Computed values

optB88-vdW//rev-vdW-DF2 gives Ru(Me-amd)2(CO)2 adsorbed on Ru(0001) precovered with 1.3 Me-amd per nm² (1.59 nm² cell, Me-amd: N,N'-dimethylacetamidinate) (remark: the same calculation in rev-vdW-DF2 missed its lab check on clean surfaces; the search may have missed a lower arrangement of the layer) an energy of adsorption (negative = exothermic) of -4.39 eV and an E_ads − E_ads(clean surface), positive if weaker of 0.22 eV.